{"compound": "LuCoMnSi₂ (lutetium cobalt manganese silicide)", "space_group": "No. 119", "system": "(100) facet, 3.9 Å film", "method": "PBE", "surface energy per unit area [J/m2]": 1.8}